At the r2SCAN level, Ag diffusing by the vacancy mechanism in ScAl (Pm3̄m, No. 221) (Sc-site substitutional–vacancy pair, vacancy also on the Sc site) (remark: this method missed its lab check; the whole cell distorts, so it may depend on the cell's size; an upper bound) shows a Q at fixed vacancy concentration of 1.53 eV.
According to RPBE on r²SCAN geometries, Fe diffusing by the vacancy mechanism in Ti₂AlC (P6₃/mmc, No. 194) (Al-site substitutional–vacancy pair, vacancy also on the Al site) (remark: the same calculation in r2SCAN missed its lab check) has a Q at fixed vacancy concentration of 0.68 eV.
According to RPBE on r²SCAN geometries, La diffusing by the vacancy mechanism in AuAl₂ (Fm3̄m, No. 225) (Al-site substitutional–vacancy pair, vacancy also on the Al site) (remark: the same calculation in r2SCAN missed its lab check; an upper bound) has a Q at fixed vacancy concentration of -0.41 eV.
At the optB86b-vdW on r²SCAN geometries level, Hf migration by the vacancy mechanism in V2N (P-31m) (on V's site, paired with a vacancy of V) (remark: the same calculation in r2SCAN missed its lab check) shows a Q at fixed vacancy concentration of 2.34 eV.
At the r2SCAN level, Ge diffusing by the vacancy mechanism in WC (P6̄m2, No. 187) (C-site substitutional–vacancy pair, vacancy also on the C site) (remark: this method missed its lab check) shows a Q at fixed vacancy concentration of 3.66 eV.
According to PBEsol on r²SCAN geometries, Ge diffusing by the vacancy mechanism in ZrB₂ (P6/mmm, No. 191) (Zr-site substitutional–vacancy pair, vacancy also on the Zr site) (remark: the same calculation in r2SCAN missed its lab check; may not be converged with the cell's size) has a Q at fixed vacancy concentration of 3.96 eV.
According to r2SCAN, Cd diffusing by the vacancy mechanism in MoSi₂ (I4/mmm, No. 139) (Si-site substitutional–vacancy pair, vacancy also on the Si site) (remark: this method missed its lab check; may not be converged with the cell's size) has a Q at fixed vacancy concentration of 0.93 eV.
At the optB86b-vdW on r²SCAN geometries level, Si migration by the vacancy mechanism in ZrC (Fm-3m) (on Zr's site, paired with a vacancy of Zr) (remark: the same calculation in r2SCAN missed its lab check; a lower path may be missing) shows a Q at fixed vacancy concentration of 1.97 eV.
At the r2SCAN level, Zn migration by the vacancy mechanism in MoP (P-6m2) (on P's site, paired with a vacancy of P) (remark: this method missed its lab check) shows a Q at fixed vacancy concentration of 1.96 eV.
According to optB86b-vdW on r²SCAN geometries, Si diffusing by the vacancy mechanism in TaB₂ (P6/mmm, No. 191) (Ta-site substitutional–vacancy pair, vacancy also on the Ta site) (remark: the same calculation in r2SCAN missed its lab check; an upper bound) has a Q at fixed vacancy concentration of 3.79 eV.
At the RPBE on r²SCAN geometries level, Ag diffusing by the vacancy mechanism in RuSi (Pm3̄m, No. 221) (Si-site substitutional–vacancy pair, vacancy also on the Si site) (remark: the same calculation in r2SCAN missed its lab check; may not be converged with the cell's size) shows a Q at fixed vacancy concentration of 2.30 eV.
According to RPBE on r²SCAN geometries, Fe migration by the vacancy mechanism in Ta2C (P-3m1) (on Ta's site, paired with a vacancy of Ta) (remark: the same calculation in r2SCAN missed its lab check) has a Q at fixed vacancy concentration of 2.32 eV.
According to RPBE on r²SCAN geometries, Li diffusing by the vacancy mechanism in NbC (Fm3̄m, No. 225) (Nb-site substitutional–vacancy pair, vacancy also on the Nb site) (remark: the same calculation in r2SCAN missed its lab check; the ideal crystal is unstable in this method; may not be converged with the cell's size) has a Q at fixed vacancy concentration of 4.44 eV.
According to r2SCAN, La migration by the vacancy mechanism in RhAl (Pm-3m) (on Rh's site, paired with a vacancy of Rh) (remark: this method missed its lab check; may not be converged with the cell's size; an upper bound) has a Q at fixed vacancy concentration of 2.70 eV.
According to RPBE on r²SCAN geometries, Zr diffusing by the vacancy mechanism in IrO₂ (P4₂/mnm, No. 136) (Ir-site substitutional–vacancy pair, vacancy also on the Ir site) (remark: the same calculation in r2SCAN missed its lab check; a structure wasn't relaxed in its final electronic state) has a Q at fixed vacancy concentration of 4.05 eV.
According to PBEsol on r²SCAN geometries, Nb diffusing by the vacancy mechanism in Ni₂Si (Pnma, No. 62) (substitutional on the Ni site, paired with a Ni vacancy, b < a < c setting) (remark: the same calculation in r2SCAN missed its lab check) has a Q at fixed vacancy concentration of 1.54 eV.
According to r2SCAN, Hf diffusing by the vacancy mechanism in OsAl (Pm3̄m, No. 221) (starting from Hf_Os + V_Os, lowest-energy pair with Hf moved to the Al site) (remark: this method missed its lab check; an upper bound) has a Q at fixed vacancy concentration of 2.79 eV.
At the PBEsol on r²SCAN geometries level, Pt diffusing by the vacancy mechanism in Ru₂Al₃ (I4/mmm, No. 139) (starting from Pt_Al + V_Al, lowest-energy pair with Pt moved to the Ru site) (remark: the same calculation in r2SCAN missed its lab check; an upper bound) shows a Q at fixed vacancy concentration of 0.71 eV.
At the PBEsol on r²SCAN geometries level, Co diffusing by the vacancy mechanism in PtAl₂ (Fm3̄m, No. 225) (Al-site substitutional–vacancy pair, vacancy also on the Al site) (remark: the same calculation in r2SCAN missed its lab check) shows a Q at fixed vacancy concentration of 1.04 eV.
According to optB86b-vdW on r²SCAN geometries, Y diffusing by the vacancy mechanism in W₂C (P3̄1m, No. 162) (W-site substitutional–vacancy pair, vacancy also on the W site) (remark: the same calculation in r2SCAN missed its lab check) has a Q at fixed vacancy concentration of 2.88 eV.
At the optB86b-vdW on r²SCAN geometries level, K diffusing by the vacancy mechanism in NbAl₃ (I4/mmm, No. 139) (Al-site substitutional–vacancy pair, vacancy also on the Al site) (remark: the same calculation in r2SCAN missed its lab check; an upper bound) shows a Q at fixed vacancy concentration of 1.44 eV.